DFT results

Calculations on the (010) facet of monoclinic Si4 Ti3 Y2 (P21/c, no. 14) (terminated by half a plane of Ti, with Si beneath) with DFT (r2SCAN) yield an outer atoms move out from slab middle (Ti) of -0.26 Å.
Calculations on the (112) facet of tetragonal strontium molybdate (O-terminated, with O beneath, from the bulk band edges) with hybrid DFT (HSE06) yield an electron affinity of 3.09 eV.
With r²SCAN with HSE06 band edges, we obtain for P on S's site in TlTaS3 (Pnma) (site 4c at 0.31 0.25 0.5) a zero phonon line (electron capture at charge 0) of 0.66 eV, a relaxation energy (electron capture at charge 0) of 0.49 eV, a mean phonon energy (electron capture at charge 0) of 21 meV, a lower bound on the Huang Rhys factor (electron capture at charge 0) of 23.6 and a classical barrier to nonradiative capture (electron capture at charge 0) of 0.01 eV.
With r²SCAN with HSE06 band edges, we obtain for a Ba_Rb center in trigonal O4 Rb2 Tb1 Y1 (P-3m1, no. 164) (remark: further charges may be stable) a unpaired electrons (charge +1) of 0.00 and a unpaired electrons (charge 0) of 1.
Calculations on Ag vacancy in AgAlSeS (Cc) with r²SCAN with HSE06 band edges (remark: further charges may be stable) yield a transition level above valence band (0/-1) of 0.43 eV and a transition level below conduction band (0/-1) of 2.25 eV.
Calculations on a Va_H center in orthorhombic C10H8CdN6S2 (Cmce, no. 64) (site 16g at 0.11 0.2 0.06) with hybrid DFT (HSE06) yield a transition level above valence band (+1/-1) of 1.71 eV and a transition level below conduction band (+1/-1) of 1.45 eV.
Calculations on the (100) facet of orthorhombic P6 Sn2 Sr5 (Pbam, no. 55) (terminated by half a plane of Sr, with P beneath, from the bulk band edges) with hybrid DFT (HSE06) yield an ionization potential of 3.15 eV.
With hybrid DFT (HSE06), we obtain for the (10-1) facet of monoclinic In4 P6 S18 (P21/c, no. 14) (terminated by S (out of In2P2S6), with PS3 (out of InP2S6), InPS3 (out of InP2S6), In2P2S5 (out of In2P2S6) and InP2S6 beneath, from the bulk band edges) an electron affinity of 4.50 eV.